First-principles data

| Formula | System | Theory | Nearest-neighbor Sn–H distance [Å] |
|---|---|---|---|
| one Sn atom on substrate-free graphene with a V6 hole (one C6 ring removed) and one H attached to each of its 6 rim atoms | at the first-order saddle point of the penetration path | r²SCAN+rVV10 | 2.17 |